Calculations on AuSi2P3 (Imm2) with r2SCAN yield a formation enthalpy of -0.18 eV/atom.
Calculations on lithium calcium chloride (LiCaCl3) (R3c) with HSE06 yield a formation enthalpy of -2.31 eV/atom.
With r2SCAN, we obtain for the Mg-Sc-Zn-Cu compound Mg4Sc4ZnCu (Cmmm) a formation enthalpy of -0.16 eV/atom.
With PET-OMAD-S+D3(BJ) (machine-learned potential), we obtain for cesium potassium indium chloride (Cs2KInCl6) (R-3) a formation enthalpy of -1.85 eV/atom.
Calculations on LaAcCs2Se3S (Pm) with r2SCAN yield a formation enthalpy of -2.12 eV/atom.
With r²SCAN+SOC, we obtain for Na2LaBiSe4 (P2/m) a formation enthalpy of -1.40 eV/atom.
Calculations on Ti2S3Te (Pmn2_1) with r²SCAN+rVV10 yield a formation enthalpy of -1.40 eV/atom.
With PET-MAD-S 1.6+D3(BJ) (machine-learned potential), we obtain for Cs2AlF5 (P4/mmm) a formation enthalpy of -3.55 eV/atom.
Calculations on SbInSe2 (Cm) with PBEsol (remark: doubtful: it relaxed to a cell whose proportions differ from the given one's by over 8%) yield a formation enthalpy of -0.27 eV/atom.
Calculations on calcium lanthanum zirconium oxide (CaLa2ZrO6) (R3) with optB86b-vdW yield a formation enthalpy of -3.61 eV/atom.
Calculations on the La-Au-Zn-Ga compound LaAuZn2Ga (Imm2) with r2SCAN yield a formation enthalpy of -0.57 eV/atom.
With PET-OMat-S (machine-learned potential), we obtain for ZnMg2STe2 (Imm2) a formation enthalpy of -0.83 eV/atom.
With r²SCAN+D3(BJ)-ATM, we obtain for cesium lutetium ruthenium hydride (CsLuRuH6) (F-43m) a formation enthalpy of -0.20 eV/atom.
With HSE06+D3(BJ), we obtain for TiPtTe3S (P3m1) a formation enthalpy of -0.76 eV/atom.
Calculations on cesium thallium tantalum selenide (Cs2TlTaSe4) (I-42m) with TM yield a formation enthalpy of -0.97 eV/atom.
With MACE-MPA-0 (machine-learned potential), we obtain for CuNa2AsS4 (I-42m) a formation enthalpy of -0.49 eV/atom.
Calculations on the Ti-Ta-Nb-W compound TiTaNb2W4 (C2/m) with rev-vdW-DF2 (remark: doubtful: it includes the strain energy of another functional's geometry) yield a formation enthalpy of -0.03 eV/atom.
With rVV10, we obtain for vanadium tin selenide (VSn2Se6) (R-3) (remark: not the ground state; doubtful) a formation enthalpy of -0.38 eV/atom.
Calculations on the Ti-Rh-Ir-Al compound TiRhIr2Al8 (P4/mmm) with optB88-vdW yield a formation enthalpy of -0.54 eV/atom.
Calculations on lanthanum nitride (LaN) (P6_3/mmc) with PET-OMat-S (machine-learned potential) yield a formation enthalpy of -1.35 eV/atom. Experimentally, LaN (Fm-3m) has a formation enthalpy of -301.7 kJ/mol (298 K).
With PET-OMAD-S (machine-learned potential), we obtain for SrCuGa (P63/mmc) a formation enthalpy of -0.26 eV/atom.
Calculations on the Ba-Ag-Ga compound Ba2Ag3Ga (Pmm2) with PBEsol yield a formation enthalpy of -0.28 eV/atom.
With SCAN+rVV10, we obtain for the Sr-Y-Pt compound SrYPt2 (Amm2) (remark: doubtful: it includes the strain energy of another functional's geometry) a formation enthalpy of -1.11 eV/atom.
With PBEsol, we obtain for Bi6La3Sb2As (C2/m) a formation enthalpy of -0.62 eV/atom.